{"compound": "TaAl", "space_group": "#123", "system": "[001] axis strained uniaxially by -1%", "method": "rSCAN", "average DOS within approximately ±0.2 eV of the Fermi level [states/eV per atom]": 0.397, "strain energy [meV/atom]": 1.067, "uniaxial tensile stress (negative in compression) [GPa]": -1.547}
{"compound": "Sn₂Al₅", "space_group": "#139", "method": "PBEsol", "average DOS within approximately ±0.2 eV of the Fermi level [states/eV per atom]": 0.440}
{"compound": "Hf₅C₂N₃", "space_group": "#139", "system": "[001] axis strained uniaxially by +2.4%", "method": "PW91", "average DOS within approximately ±0.2 eV of the Fermi level [states/eV per atom]": 0.241}
{"compound": "magnesium plumbide", "space_group": "#164", "method": "r2SCAN", "average DOS within approximately ±0.2 eV of the Fermi level [states/eV per atom]": 0.329}
{"compound": "Pd4GeSi3", "space_group": "Pm", "system": "-3% biaxial strain in the (010) plane", "method": "LAK", "average DOS within approximately ±0.2 eV of the Fermi level [states/eV per atom]": 0.208}
{"compound": "TiTaN2", "space_group": "P4/mmm", "method": "r2SCAN", "average DOS within approximately ±0.2 eV of the Fermi level [states/eV per atom]": 0.445, "total energy with respect to the R-3m structure [meV/atom]": -3.68}
{"compound": "Sc₃RuIr₂P₃", "space_group": "#38", "system": "biaxially strained by -2% in the (010) plane", "method": "PBEsol", "average DOS within approximately ±0.2 eV of the Fermi level [states/eV per atom]": 0.518, "strain energy [meV/atom]": 14.88, "mean in-plane stress σ_∥ (positive = tensile) [GPa]": -8.135}
{"compound": "β-tin Si", "space_group": "I41/amd", "method": "PBEsol", "average DOS within approximately ±0.2 eV of the Fermi level [states/eV per atom]": 0.362, "avg. Fermi velocity v_F [10⁵ m/s]": 12.61}
{"compound": "Nb₂RuFe", "space_group": "#123", "method": "RPBE", "average DOS within approximately ±0.2 eV of the Fermi level [states/eV per atom]": 0.805, "avg. Fermi velocity v_F [10⁵ m/s]": 3.297, "spin polarization ratio near the Fermi energy [%]": 31.51, "largest single-site spin moment (m_max) [μB]": 1.647}
{"compound": "gold monoselenide", "space_group": "#194", "method": "LDA", "average DOS within approximately ±0.2 eV of the Fermi level [states/eV per atom]": 0.656}
{"compound": "WPI", "space_group": "#187", "method": "optB88-vdW", "average DOS within approximately ±0.2 eV of the Fermi level [states/eV per atom]": 0.605}
{"compound": "Ru₂RhPt", "space_group": "#156", "system": "[1-100] axis strained uniaxially by -3.6%", "method": "PBEsol", "remark": "doubtful: the k-mesh, or the interpolation on it, may be too coarse", "average DOS within approximately ±0.2 eV of the Fermi level [states/eV per atom]": 1.180}
{"compound": "Zn3As2", "space_group": "Pn-3m", "system": "at 1.5 GPa", "method": "LAK", "remark": "doubtful", "average DOS within approximately ±0.2 eV of the Fermi level [states/eV per atom]": 0.106}
{"compound": "TiNiSi₂", "space_group": "#123", "system": "biaxially strained by +3% in the (001) plane", "method": "PBEsol", "average DOS within approximately ±0.2 eV of the Fermi level [states/eV per atom]": 0.464, "strain energy [meV/atom]": 16.95, "mean in-plane stress σ_∥ (positive = tensile) [GPa]": 7.420}
{"compound": "TiTaNb₂N₄", "space_group": "#156", "method": "r2SCAN", "average DOS within approximately ±0.2 eV of the Fermi level [states/eV per atom]": 0.266}
{"compound": "HfZrSe₂Te₂", "space_group": "#10", "system": "[001] axis strained uniaxially by -1.2%", "method": "rVV10", "average DOS within approximately ±0.2 eV of the Fermi level [states/eV per atom]": 0.171, "strain energy [meV/atom]": 1.030, "uniaxial tensile stress (negative in compression) [GPa]": -0.939}